First-principles data

Within GGA-PBEsol, Al5 Ir1 Ni3 Pt1 (P4mm) is found to have a D(E) averaged from about 0.2 eV below to about 0.2 eV above E_F of 0.341 states/eV per atom, a G_H of 76.85 GPa, a Young's modulus (Voigt–Reuss–Hill average) of 203.5 GPa, an elastic constant C11 of 265.6 GPa, an elastic constant C12 of 141.0 GPa and an elastic constant C13 of 173.2 GPa.
Within HISS+SOC, a neutral Ta monovacancy (site 1 of 2) in C3 Ta2 Zr1 (C2/c) (36-atom cell) is found to have a D(E) averaged from about 0.4 eV below to about 0.4 eV above E_F of 0.177 states/eV per atom.
V3Mo (Fm-3m) was studied in MACE-MPA-0 (machine-learned potential), where its mean atomic volume equals 14.0 Å3/atom.
Within EAM (force field), Cu4Ag4Al (Cm) is found to have a mean atomic volume of 15.1 Å3/atom.
A substitutional Pt impurity at the Zr site in Ba1 O3 Zr1 (I4/mcm) (1 in 8) was studied in GGA-PBEsol, where its lattice parameter a equals 5.868 Å, its unit-cell parameter c equals 8.325 Å, its average nearest-neighbor distance at the 6-coordinate dopant site equals 2.035 Å and its relative change in volume per atom equals -1.654 %.
I4 P1 Sb3 Zn4 (Cm) was studied in HSE06+D3(BJ), where its calculated band gap E_g equals 1.07 eV.
Mo3 Ta2 Ti1 (P4/mmm) was studied in EAM (force field) (remark: without LO-TO splitting), where its highest optical phonon frequency at Γ equals 245 cm-1.
Within LDA, the (10-11) surface of Sc2Te3 (R-3c) (8.9 Å film) (remark: doubtful: it includes the strain energy of another functional's geometry) is found to have a γ_surf of 0.84 J/m^2.
A neutral Ta monovacancy (site 2 of 3) in ordered Ta₀.₄₃₇₅Nb₀.₅₆₂₅ (Pm3̄m) (32-atom cell) was studied in HISS, where its D(E) averaged from about 0.4 eV below to about 0.4 eV above E_F equals 0.937 states/eV per atom.
Within HISS, a neutral Sb monovacancy in Ag1 Au7 Ga2 Sb2 (I4/mmm) (24-atom cell) is found to have a D(E) averaged from about 0.4 eV below to about 0.4 eV above E_F of 0.300 states/eV per atom.
Cu1 In2 (Fm3̄m) was studied in LDA, where its bulk modulus K equals 74 GPa.
A (100) slab of Ba1 Fe1 Mn1 P2 (I4̄m2) (5.7 Å film) was studied in HSE, where its D(E) averaged from about 0.2 eV below to about 0.2 eV above E_F equals 0.195 states/eV per atom, its spin polarization P close to the Fermi level equals 45.41 % and its maximum local spin moment equals 3.722 μB.
Within OFR2, the (110) surface of MnN (I4/m) (15.8 Å film) is found to have a D(E) averaged from about 0.2 eV below to about 0.2 eV above E_F of 0.717 states/eV per atom.
Co2 Si2 Y1 (I4/mmm) was studied in r²SCAN+rVV10, where its D(E) averaged from about 0.4 eV below to about 0.4 eV above E_F equals 0.515 states/eV per atom.
Within r²SCAN, a neutral As monovacancy (site 4 of 5) in Al1 As5 Ga5 P1 (Cm) (36-atom cell) is found to have a calculated largest eigenvalue gap in the neighborhood of the Fermi level of 0.560 eV and a calculated HOMO-LUMO energy gap ΔE_HL of 0.000 eV.
A (001)-oriented film of Rh1 Ti1 (about 8 Å thick, with Ir for the outermost Rh) was studied in r²SCAN, where its E_vac − E_F equals 4.51 eV.